Compound & Space group & System & Method & Remark & Result \\
\hline
wurtzite zinc oxide & No. 186 & N$_\text{O}$ defect, total magnetic moment 1 μB for q = 0 and 0 μB for q = -1 & HSE06 + one-dimensional multiphonon theory & this level is far from its measurements; such values missed their lab check badly, and real capture can be far faster & electron capture cross section by direct multiphonon emission at room temperature for the defect in charge state 0 9.8e-18 cm²; electron capture cross section by direct multiphonon emission at 150 K for the defect in charge state 0 8.4e-18 cm²; electron capture cross section by direct multiphonon emission at 450 K for the defect in charge state 0 1.1e-17 cm²; electron trapping coefficient at room temperature via direct multiphonon emission, trap charge state 0 prior to capture 2.3e-10 cm³/s; E$_σ$ for electron capture near 300 K, initial charge state q = 0 0.01 eV \\
the gas-phase reaction Ru(iPr-amd)2 + H2O → Ru(OH)(iPr-amd) + HiPr-amd & - & iPr-amd: N,N'-diisopropylacetamidinato & PBE0-D3(BJ) & not checked against measurements & enthalpy change of the reaction at 298 K 114.9 kJ mol⁻¹; ΔS(298 K, 1 bar) for the reaction 85 J/(mol K) \\
a-SiO$_2$ with OH coverage of 4.1 nm⁻² & - & C atom (in C16H41HfN4; bonded to 2 H, N and C; C-N 1.49 Å, C-C 1.51 Å; one of 3 alike) of reacted Hf(NEt2)4 (turned into C16H41HfN4 (with H from the slab, on O)), at a coverage of 0.34/nm² & HSE06 ΔSCF on r2SCAN+rVV10 geometries & its lab check passed, but had no case like this; one small patch, and a learned potential made the glass; the surface is metastable, as it has a lower form; other products may be lower & C 1s core-level binding energy (CLBE, from the surface's pre-adsorption vacuum level, aligned to one measured peak) 291.56 eV \\
gaseous HfH3Cl & - & name: chlorotrihydridohafnium & binary-encounter-Bethe (BEB) theory on Hartree-Fock orbitals with an ωB97M-V threshold & not checked against measurements; Hartree-Fock's electronic state may differ from DFT's & electron-impact TICS at 100 eV 8.34 Å²; electron-impact TICS at 200 eV 6.39 Å²; electron-impact TICS at 500 eV 3.65 Å²; electron-impact TICS at 1000 eV 2.19 Å² \\
InGaZnO$_4$ (amorphous, low density, 4.75 g/cm³) & - & Zn atom (bonded to 4 O; 3.59 Å from the defect) at an O vacancy (charge 0; the missing O was bonded to 3 In and 1 Ga; nearest metals In at 1.6 Å, In at 2.2 Å, In at 2.5 Å, Ga at 2.6 Å and Zn at 3.4 Å) & r²SCAN & not checked against measurements; a learned potential made the glass; with the core hole its sign may differ & initial-state contribution to the Zn 1s binding energy shift from the average over Zn atoms in the defect-free film 0.13 eV; initial-state Zn 1s core-level binding energy shift relative to the same atom in the defect-free structure -0.01 eV \\
(31-40)-plane 180° domain wall of wz-LiI & - & IDB* with kinks 3.5 u.c. apart, migration step = shift of the existing kinks, -3% biaxial strain ⊥ c & HSE06 on r2SCAN+rVV10 geometries & not checked against measurements & domain wall energy per unit area 31.7 mJ/m²; E$_a$ for one-step motion of the whole domain wall, per unit area 18.0 mJ/m² \\
gas-phase dissociative electron attachment e⁻ + BCl2(NMe3) → BCl(NMe3) + Cl⁻ & - & - & PBE0-D3(BJ)//ωB97X-D3(BJ) & not checked against measurements & thermochemical threshold at 0 K 1.09 eV \\
CH3CHNCH3 adsorbed on Si-terminated MnP-type RhSi(011) (axes b < a < c) & - & - & rev-vdW-DF2 & - & shortest interfacial N–Si bond, adsorbate N to surface Si 1.91 Å; length of the C–C bond in the adsorbed state 1.48 Å; maximum C–N bond distance in the adsorbate 1.47 Å \\
first transition state in the aqueous oxidation of the Si-Si bond of Si(OH)3-SiH3 (a cluster model of silicon) by peracetic acid & - & 3 further explicit waters, etchant at 1 mol/L, multistep oxidation; at this point: Si-O forms & B3LYP-D4/C-PCM & - & r(Si–Si_leaving) 2.339 Å; abs(ν$_{imag}$) 112 cm^-1; Si···O distance for the bond being formed 2.361 Å; entering group–reaction centre–leaving group angle 85 ° \\
*CH$_2$CHCH + *O → *CH$_2$CCH + *OH on Cu(111) & - & - & optB88-vdW//rev-vdW-DF2 & the same calculation in rev-vdW-DF2 missed its lab check & ΔE‡ from the separately adsorbed reactants 1.09 eV \\
In-Ga-Zn oxide (amorphous, 1:3:2 metal atomic ratio) & - & O atom (bonded to 2 In and 1 Ga; 2.60 Å from the defect) at interstitial H (charge -1; as H on metal; nearest metals Zn at 1.7 Å, In at 1.8 Å, Ga at 2.8 Å, In at 3.2 Å and Zn at 3.2 Å) & r²SCAN & such values missed their lab check; a learned potential made the glass; the structure isn't a minimum in HSE06; usually not the lowest form at this charge & NQCC C_Q for ¹⁷O 4.25 MHz; quadrupolar asymmetry 0.40 \\
a Ge dangling bond (backed by three Ge) near the interface of GeO2 on Ge(001) & - & 1.5 Å into the Ge from interface 2, total charge +1, reaction: Ge-H + H on an anion → bare Ge + H2 & r²SCAN & one path at one site in one model; the reactants have a lower arrangement; not checked against measurements & initial-state energy relative to the isolated neutral dangling bond, gas-phase H$_2$ and a hole at the Ge valence-band maximum -0.41 eV \\
isolated He⁰–Os⁰ atom pair & - & lowest electronic state found, unrestricted calculation & scalar-relativistic r2SCAN & - & total spin squared ⟨S²⟩ at an interatomic distance of 0.35 Å 1.00; total spin squared ⟨S²⟩ at an interatomic distance of 0.4 Å 1.00; total spin squared ⟨S²⟩ at an interatomic distance of 0.45 Å 1.00; total spin squared ⟨S²⟩ at an interatomic distance of 0.5 Å 1.00; total spin squared ⟨S²⟩ at an interatomic distance of 0.6 Å 1.00; total spin squared ⟨S²⟩ at an interatomic distance of 0.7 Å 1.00 \\
pyridine adsorbed on amorphous Al2O3 with 7.2 F per nm² & - & not dissociated, surface concentration 0.90E14 cm-2 & r2SCAN+rVV10 & one small patch, and a learned potential made the glass; the surface is metastable, as it has a lower form & closest bonding distance of adsorbate N to surface Al 1.99 Å; largest C-N bond length change upon adsorption 0.011 Å \\
the gas-phase reaction SiH3(NMe2) + NH3 → SiH2(NH2)(NMe2) + H2 & - & - & r2SCAN-D4//PBE0-D3(BJ) & not checked against measurements; the barrier from the reactants' complex may be much higher & Δ‡H (one step, 298 K, from separated reactants) 129.2 kJ mol⁻¹ \\
bare rutile TiO2(110) & - & ordered monolayer of the phosphonic acid C12H27O3P (R-PO(OH)2 → RPO3H* + H*, R = dodecyl, H* on a surface anion), 3.49 molecules per nm², 2 per cell & optB88-vdW on rev-vdW-DF2 geometries & not checked against measurements; sensitive to the slab's thickness; protons moved, so the layer isn't quite the equation's product & ΔE$_{rxn}$ per molecule (vs uncoated surface + gas, negative if favourable) -3.85 eV \\
the asymmetric 35.4° grain boundary (1 -4 1)/(-11 -4 5) (Σ27) in CsCl-type IrAl & - & - & r²SCAN & - & area-normalised excess volume 0.54 Å; minimum Al-Al internuclear distance 2.65 Å; shortest Al–Ir interatomic distance 2.35 Å; minimum Ir-Ir internuclear distance 2.71 Å \\
gaseous Hf(NMe2)(OMe) & - & name: (dimethylamido)(methoxo)hafnium & binary-encounter-Bethe (BEB) theory on Hartree-Fock orbitals with an ωB97M-V threshold & not checked against measurements; Hartree-Fock's electronic state may differ from DFT's & electron-impact TICS at 50 eV 16.6 Å²; electron-impact TICS at 70 eV 17.3 Å²; electron-impact TICS at 100 eV 16.7 Å²; electron-impact TICS at 200 eV 13.2 Å²; electron-impact TICS at 500 eV 7.75 Å²; electron-impact TICS at 1000 eV 4.70 Å² \\
GaEt3 adsorbed on Si(111), with one CH3 on each top Si atom & - & not dissociated, surface concentration 0.87E14 cm-2 & HSE06-D3//r2SCAN+rVV10 & not checked against measurements & adsorption energy (negative if bound) -0.61 eV \\
In-Ga-Zn oxide (amorphous, 1:1:2 metal atomic ratio) & - & O atom (bonded to 1 In, 1 Ga and 1 Zn; 3.20 Å from the defect) at an O vacancy holding one H (charge +1; as H on metal; the missing O was bonded to 1 In, 1 Ga and 1 Zn; nearest metals Ga at 1.6 Å, In at 2.1 Å, Zn at 2.4 Å, Zn at 3.2 Å and Zn at 3.3 Å) & r²SCAN & such values missed their lab check; a learned potential made the glass & NQCC C_Q for ¹⁷O 5.34 MHz; quadrupolar asymmetry 0.61 \\
2L MoSe$_2$ (3R, AbA/BcB) & - & under +4% biaxial strain, stacking listed bottom to top, anions in uppercase & r2SCAN+rVV10 & not checked against measurements & valence-band maximum (VBM) at Γ vs. vacuum above the slab -5.197 eV; layer-projected weight of the valence band maximum (VBM) on layer 1 from the bottom 45 %; layer-projected weight of the valence band maximum (VBM) on layer 2 from the bottom 55 %; E$_{CBM}$(K) − E$_{vac}$ (top side) -4.641 eV; proportion of the conduction-band-edge state localised in layer 1 from the bottom 100 %; proportion of the conduction-band-edge state localised in layer 2 from the bottom 0.00 % \\
aqueous equilibrium [In(H2O)6]³⁺ + C6H5O7³⁻ ⇌ [In(C6H5O7)(H2O)4] + 2 H2O & - & ligand, in any protonation state: citrate & PBE0-D3(BJ)/SMD//B3LYP-D4 with 12 explicit outer waters & the same calculation in ωB97M-V/SMD missed its lab check; the method's mean absolute error on like measurements is 2.2 log units & base-10 logarithm of the binding constant K at 25 °C 13.8 \\
elementary step Al(N(CH$_3$)$_2$)2* + TaBr$_5$* → Al(N(CH$_3$)$_2$)2Br* + TaBr$_4$* over Al$_3$Ta(110) with Al termination & - & - & harmonic transition-state theory on rev-vdW-DF2 & this method missed its lab check on barriers; only an estimate, as no saddle converged; further bonds break past the saddle & log10 of the forward rate constant in site⁻¹ s⁻¹ at 200 °C and unit coverages 11.3; log10 of the forward rate constant in site⁻¹ s⁻¹ at 300 °C and unit coverages 11.5; log10 of the forward rate constant in site⁻¹ s⁻¹ at 400 °C and unit coverages 11.6; log₁₀(k_−1/s⁻¹), reverse step, per site with θ = 1 for each reacting adsorbate, T = 300 °C -2.8 \\
the gas-phase dissociative ionization e⁻ + Zr(SiH3)Cl3 → ZrCl3⁺ + SiH3 + 2 e⁻ & - & - & r2SCAN-D4//ωB97X-D3(BJ) & not checked against measurements & thermochemical threshold at 0 K 10.00 eV \\
TaN(001)–amorphous HfO$_2$–TaN(001) junction & - & N atom (bonded to 5 Ta at 2.13 to 2.34 Å and 1 Hf at 2.63 Å; in the electrode's outer plane) in a stack & PBEsol ΔSCF on r2SCAN geometries & atoms' shifts narrowly missed their lab check; one small model of the interface & N 1s core-level binding energy referenced to E$_F$ and calibrated against one experimental peak 398.11 eV; ΔE$_B$(N 1s) relative to the mean line inside the electrode -0.05 eV; initial-state N 1s binding-energy shift with respect to the average line position in the electrode interior -0.09 eV; final-state contribution to the N 1s core-level shift relative to the mean line inside the electrode 0.04 eV \\
RuI3 adsorbed on Al-terminated RuAl(100) & - & - & detailed balance with unit sticking on RPBE//rev-vdW-DF2 & the same calculation in rev-vdW-DF2 missed its lab check on binding energies; some starts fell apart, so it may be short-lived & log10(k$_d$/s⁻¹) for desorption at 200 °C -27.7; log10(k$_d$/s⁻¹) for desorption at 300 °C -19.7; log10(k$_d$/s⁻¹) for desorption at 400 °C -14.1 \\
N2 adsorbed on bare Si0.5Ge0.5(100), with buckled dimers (p(2×2)) & - & coverage 0.82 per nm², intact & rev-vdW-DF2//r2SCAN+rVV10 & the same calculation in r2SCAN+rVV10 missed its lab check; one random arrangement of the alloy & adsorption energy (negative if bound) -0.17 eV \\
amorphous HfO$_2$ with 6.7×10¹⁴ OH/cm² & - & reaction C3H9Si* + H2 → C3H10Si + H* at a full inhibitor layer of (dimethylamino)trimethylsilane (bound by SiMe3(NMe2) + H* → SiC3H9* + C2H7N; 2.5 per nm²), lateral cell area 1.19 nm², under 10 Pa of gas & transition-state theory on HSE06-D3(BJ)//r2SCAN+rVV10 & r2SCAN+rVV10 missed its lab check on layers' densities and losses; one patch of a glass that a learned potential made; with estimated vibrations & log10 of the net rate per site in s⁻¹ at 150 °C, ignoring competing reactions -25.6; log10 of the net rate per site in s⁻¹ at 250 °C, ignoring competing reactions -20.3; log10 of the net rate per site in s⁻¹ at 350 °C, ignoring competing reactions -16.7; log10 of the net rate per site in s⁻¹ at 450 °C, ignoring competing reactions -14.2 \\
gas-phase dissociative ionization e⁻ + Rh(acac)(C2H4) → Rh(C2H4)⁺ + acac + 2 e⁻ & - & acac: acetylacetonato & ωB97M-V//ωB97X-D3(BJ) & not checked against measurements & thermochemical threshold at 0 K 10.39 eV \\
4H-SiC & P63mc & Zr on C's site, 4H polytype, quasi-cubic (k) C site, charge +2, Zr relaxed off the site, no free-carrier scattering, averaged over directions & PBEsol (partly with r2SCAN force constants) + T-matrix and Boltzmann transport & the same calculation in r2SCAN missed its lab check on dopants that give free carriers; the defect's scattering is probably a little low; rough, as it's largely extrapolated to long waves; from a small supercell, whose images affect the defect strongly & κ$_{lat}$(300 K) at a defect concentration of 1×10²¹ cm⁻³ 38.8 W/m-K \\
reaction MoBr4(g) + 2 chd(g) → Mo(s) + 2 C6H6(g) + 4 HBr(g) & - & chd: 1,3-cyclohexadiene & rev-vdW-DF2 & this method missed its lab check, putting depositions too far uphill & ΔE$_{rxn}$ (electronic) 0.44 eV; reaction free energy ΔG(T = 200 °C, p$_i$ = 1 bar for each gas) -1.68 eV; reaction free energy ΔG(T = 300 °C, p$_i$ = 1 bar for each gas) -2.03 eV; reaction free energy ΔG(T = 400 °C, p$_i$ = 1 bar for each gas) -2.38 eV \\
OsYB$_2$ & No. 62 & r2SCAN cell and atomic positions, with c > a > b & GGA-PBEsol & - & a-axis ρ₀λ figure of merit in the constant-mean-free-path approximation 25.3 ×10⁻¹⁶ Ω m²; (ρ₀λ)_b, constant mean free path 31.3 ×10⁻¹⁶ Ω m²; ρλ along the c axis at constant λ 36.5 ×10⁻¹⁶ Ω m²; resistivity scaling figure of merit ρλ (constant-λ approximation, from orientation-averaged σ) 30.4 ×10⁻¹⁶ Ω m² \\